Within HISS, a ruthenium interstitial in sapphire (Al2O3) (total magnetization (μB): 1 for q = +1, 2 for q = 0) (remark: the spin is unsure; such barriers missed their lab check, and real ones can be far lower) is found to have a classical activation energy for electron capture at charge +1, from the CC diagram of 0.07 eV and a Marcus barrier for conduction-band electron capture by the +1 charge state of 0.08 eV.
cobalt at the coincidence interface of iridium (111) with silicon-terminated 3C-SiC(111) (area per solute 0.77 nm², supercell with 4:3 surface cells, rotation angle 30°, in-plane strains in SiC of 1.9% and 1.9%) was studied in r2SCAN meta-GGA (remark: not checked against measurements; an idealized interface, with no sites tried inside the SiC; the conductor would break within itself first; includes a transfer of charge that parted faces wouldn't have), where its fracture-surface segregation energy of a solute from a substitutional site in bulk Ir to the SiC fracture surface, negative if bound equals 0.46 eV.
Within transition-state theory on optB88-vdW//r²SCAN+rVV10, dichlorobis(cyclopentadienyl)hafnium adsorbed on a full inhibitor layer of bis(dimethylamino)dimethylsilane (bound by SiMe2(NMe2)2 → SiC6H17N2* + ½ H2; 1.9 per nm²) on bare ruthenium(0001) (surface cell area 1.57 nm², p = 10 Pa) (remark: not checked against measurements; with estimated vibrations) is found to have a log10 of the equilibrium fractional coverage by the intact molecule at 250 °C, ignoring reactions of -6.9.
Within r²SCAN + transition-state theory with a kT/h prefactor, O-vacancy defect near the interface of an amorphous ZrO2 film on amorphous Al2O3 (0.1 Å into the amorphous Al2O3 from interface 1, total charge +2, reaction: H in the O vacancy + H on a nearby anion → the vacancy + H2) (remark: one path at one site in one model; not checked against measurements) is found to have a log₁₀ of the forward reaction rate (s⁻¹) including zero-point energy at 125 °C of -1.1, a log₁₀ of the forward reaction rate (s⁻¹) including zero-point energy at 400 °C of 4.9, a log10 k_r (s⁻¹, ZPE-corrected, T = 125 °C) of 9.0 and a log10 k_r (s⁻¹, ZPE-corrected, T = 400 °C) of 10.9.
Within r²SCAN with HSE06 band edges, a carbon interstitial in bixbyite In2O3 [Ia-3, No. 206] (optimal growth conditions for doping, C at 0 eV on a chemical-potential scale where the pure element is 0) (remark: a lower state may be missing; an unsure finite-size correction; not checked against measurements) is found to have a formation energy at the VBM for charge state +4 of -5.63 eV and a formation energy with the Fermi level at midgap of -0.42 eV.
Within r²SCAN with HSE06 band edges, a palladium interstitial in monoclinic ZrO2 (optimal growth conditions for doping, Pd at 0 eV on a chemical-potential scale where the pure element is 0) (remark: a lower state may be missing; not checked against measurements) is found to have a formation energy at the VBM for charge state +2 of -2.12 eV, a formation energy at the VBM for charge state +1 of 0.92 eV, a formation energy at the VBM for charge state 0 of 3.90 eV and a formation energy with the Fermi level at midgap of 3.09 eV.
W on Al's site in wurtzite AlN [P63mc] was studied in r²SCAN with HSE06 band edges (remark: spin-orbit coupling matters here, and is left out; less sure for a partly filled d or f shell; an unsure finite-size correction; the host's gap may be too narrow), where its (3+/2+) triple donor level above the valence band equals 1.75 eV and its (3+/2+) triple donor level below the conduction band equals 3.85 eV.
the gas-phase dissociative ionization e⁻ + CH3CHF → CH3CH⁺ (rearranged) + F + 2 e⁻ (parent molecule: 1-fluoroethyl radical) was studied in CCSD(T)//ωB97X-D3(BJ) (remark: not checked against measurements), where its reaction threshold energy from thermochemistry at 0 K equals 12.55 eV.